Simulation summary

| Formula | Symmetry | Functional | Result |
|---|---|---|---|
| tetragonal Cs2SrSnO4 | I-4, tetragonal | r2SCAN shifted to the HSE06 gap | n(0) 1.73; optical dielectric constant 2.99; real part of the complex refractive index at 589 nm 1.76; zero-frequency electronic birefringence Δn(0) 0.027; birefringence Δn at 589 nm 0.028; Vd 32 |
| orthorhombic KAuS5 | Ibam, orthorhombic | r2SCAN shifted to the HSE06 gap | n(0) 2.29; optical dielectric constant 5.24; real part of the complex refractive index at 589 nm 2.45; zero-frequency electronic birefringence Δn(0) 0.366; birefringence Δn at 589 nm 0.490; direct-transition absorption onset at α = 1 × 10⁴ cm⁻¹ 2.77 eV |
| half-Heusler LiCdAs | F-43m, cubic | r2SCAN shifted to the HSE06 gap | n(0) 3.28; optical dielectric constant 10.8; real part of the complex refractive index at 589 nm 3.58; direct-transition absorption onset at α = 1 × 10⁴ cm⁻¹ 0.73 eV; calculated onset–gap separation (E_onset − E_gap) 0.05 eV; direct-transition absorption onset at α = 10 × 10⁴ cm⁻¹ 1.99 eV |
| monoclinic NaAl2O2(PO4) | C2/c, monoclinic | r2SCAN shifted to the HSE06 gap | n(0) 1.56; optical dielectric constant 2.44; real part of the complex refractive index at 589 nm 1.57; zero-frequency electronic birefringence Δn(0) 0.013; birefringence Δn at 589 nm 0.014; Vd 81 |
| tetragonal Cs2ThI2Br4 | I4/mmm, tetragonal | r2SCAN+rVV10 shifted to the HSE06 gap | n(0) 1.88; optical dielectric constant 3.52; real part of the complex refractive index at 589 nm 1.93; zero-frequency electronic birefringence Δn(0) 0.040; birefringence Δn at 589 nm 0.051; Vd 23 |
| ScPSe2S2 | P-1 | r2SCAN+rVV10 shifted to the HSE06 gap | n(0) 2.57; optical dielectric constant 6.58; real part of the complex refractive index at 589 nm 2.80; zero-frequency electronic birefringence Δn(0) 0.249; birefringence Δn at 589 nm 0.353; direct-transition absorption onset at α = 1 × 10⁴ cm⁻¹ 2.23 eV |
| trigonal Dy2CF2 | P-3m1, trigonal | r2SCAN shifted to the HSE06 gap | n(0) 2.50; optical dielectric constant 6.23; real part of the complex refractive index at 589 nm 3.21; zero-frequency electronic birefringence Δn(0) 0.257; birefringence Δn at 589 nm 0.952; direct-transition absorption onset at α = 1 × 10⁴ cm⁻¹ 2.05 eV |
| triclinic C9H11NOS | P-1, triclinic | r2SCAN+rVV10 shifted to the HSE06 gap | n(0) 1.76; optical dielectric constant 3.11; real part of the complex refractive index at 589 nm 1.81; zero-frequency electronic birefringence Δn(0) 0.421; birefringence Δn at 589 nm 0.498; Vd 20 |
| trigonal NaMnVCl6 | P-31c, trigonal | r2SCAN+U shifted to the HSE06 gap | n(0) 1.80; optical dielectric constant 3.25; real part of the complex refractive index at 589 nm 1.86; zero-frequency electronic birefringence Δn(0) 0.045; birefringence Δn at 589 nm 0.065; direct-transition absorption onset at α = 1 × 10⁴ cm⁻¹ 2.67 eV |
| C2H3MnN9O | P21/c | r2SCAN+rVV10 shifted to the HSE06 gap | n(0) 1.79; optical dielectric constant 3.19; real part of the complex refractive index at 589 nm 1.82; zero-frequency electronic birefringence Δn(0) 0.313; birefringence Δn at 589 nm 0.330; Vd 37 |
| monoclinic Tl3AtF2 | P2_1/m, monoclinic | r2SCAN shifted to the HSE06 gap + SOC | n(0) 2.50; optical dielectric constant 6.27; real part of the complex refractive index at 589 nm 2.90; zero-frequency electronic birefringence Δn(0) 0.106; birefringence Δn at 589 nm 0.228; direct-transition absorption onset at α = 1 × 10⁴ cm⁻¹ 2.34 eV |
| C9H12Br2CuN4O3 | P-1 | r2SCAN+rVV10 shifted to the HSE06 gap | n(0) 1.86; optical dielectric constant 3.46; real part of the complex refractive index at 589 nm 1.94; zero-frequency electronic birefringence Δn(0) 0.422; birefringence Δn at 589 nm 0.505; direct-transition absorption onset at α = 1 × 10⁴ cm⁻¹ 2.68 eV |
| RbScSe4 | P4/nbm | r2SCAN+rVV10 shifted to the HSE06 gap | n(0) 2.77; optical dielectric constant 7.65; real part of the complex refractive index at 589 nm 3.21; zero-frequency electronic birefringence Δn(0) 0.686; birefringence Δn at 589 nm 1.066; direct-transition absorption onset at α = 1 × 10⁴ cm⁻¹ 2.30 eV |
| monoclinic C12H16N4NiO4S | C2/c, monoclinic | r2SCAN+rVV10 shifted to the HSE06 gap | n(0) 1.70; optical dielectric constant 2.89; real part of the complex refractive index at 589 nm 1.73; zero-frequency electronic birefringence Δn(0) 0.201; birefringence Δn at 589 nm 0.222; Vd 34 |
| NiMnIn2O6 | P21/c | r2SCAN+U shifted to the HSE06 gap | n(0) 2.36; optical dielectric constant 5.59; real part of the complex refractive index at 589 nm 2.52; zero-frequency electronic birefringence Δn(0) 0.046; birefringence Δn at 589 nm 0.061; Vd 9.7 |
| tetragonal NaBiCd2O4 | I-4m2, tetragonal | r2SCAN shifted to the HSE06 gap + SOC | n(0) 2.81; optical dielectric constant 7.89; real part of the complex refractive index at 589 nm 2.67; zero-frequency electronic birefringence Δn(0) 0.357; birefringence Δn at 589 nm 0.189; direct-transition absorption onset at α = 1 × 10⁴ cm⁻¹ 0.76 eV |